DFT results

A S–Sn defect pair (S_{O}–Sn_{Si}) in quartz (SiO₂) (P3₂21, trigonal) (charge +3, spin 1/2, about C1 symmetry, nucleus: S with 2 O at 1.55 Å, part of the defect and with the most spin) was studied in PBEsol on HSE06 geometries (remark: the sign means little, as η is near 1), where its ³³S nuclear quadrupole coupling constant equals -30.9 MHz.